## ordered Mg<sub>0.25</sub>Cd<sub>0.25</sub>Zn<sub>0.5</sub>Se (space group #8)
DFT (LDA) results
hole effective mass (harmonic mean over directions): 0.221 m_0

## GaRhSe<sub>3</sub> (space group #11)
TASK results
remark: doubtful
hole effective mass (harmonic mean over directions): 1.890 m_0

## CsRbV2N4 (space group F-43m)
vdW-DF-cx results
remark: doubtful
hole effective mass (harmonic mean over directions): 0.258 m_0

## HgHI (space group #1), two-dimensional structure, 2 layers
PBEsol+D3(BJ) results
remark: doubtful
hole effective mass (harmonic mean over directions): 4.475 m_0

## PoHgSe2 (space group C2/m)
DFT (LDA) results
remark: doubtful: the gap is so narrow that the bands may be inverted
hole effective mass (harmonic mean over directions): 0.460 m_0

## ordered BaMg<sub>2</sub>Te<sub>2.5</sub>S<sub>0.5</sub> (space group #5)
DFT-r2SCAN results
hole effective mass (harmonic mean over directions): 0.394 m_0
mixing enthalpy with respect to Immm BaMg<sub>2</sub>S<sub>3</sub> and Immm BaMg<sub>2</sub>Te<sub>3</sub>: 17.74 meV/atom

## TlMgCsTe<sub>2</sub> (space group #12)
DFT-r2SCAN results
hole effective mass (harmonic mean over directions): 1.819 m_0
Voigt–Reuss–Hill shear modulus: 7.23 GPa
Hill Young's modulus E<sub>H</sub>: 18.31 GPa
Poisson's ratio (Voigt–Reuss–Hill average): 0.266
longitudinal wave velocity of the polycrystalline aggregate: 2.136 km s⁻¹
aggregate shear-wave velocity V<sub>S</sub>: 1.206 km s⁻¹

## Na<sub>3</sub>Ba<sub>3</sub>Sb<sub>2</sub>Bi (space group #189)
DFT-r2SCAN results
hole effective mass (harmonic mean over directions): 0.283 m_0

## In<sub>3</sub>ScLi<sub>4</sub>Te<sub>8</sub> (space group #12)
DFT-r2SCAN results
hole effective mass (harmonic mean over directions): 0.418 m_0
mixing enthalpy with respect to Pnnm LiScTe<sub>2</sub> and Pnnm LiInTe<sub>2</sub>: 8.455 meV/atom

## CsRbH2Cl4 (space group I422)
r2SCAN+SOC results
remark: doubtful
hole effective mass (harmonic mean over directions): 1.650 m_0

## SrNaAs (space group #216)
rVV10 results
remark: doubtful
hole effective mass (harmonic mean over directions): 1.118 m_0

## ordered Sn<sub>0.5</sub>Si<sub>0.5</sub>O<sub>2</sub> (space group #9)
DFT-r2SCAN results
remark: doubtful
hole effective mass (harmonic mean over directions): 3.779 m_0